crystal  space group  system  functional  DOS within ~0.4 eV of EF [states/eV per atom]
HfWS₂Se₂  P3m1  neutral S antisite on the Se site (S_Se) (next to 3 W), 24-atom cell  LAK  0.132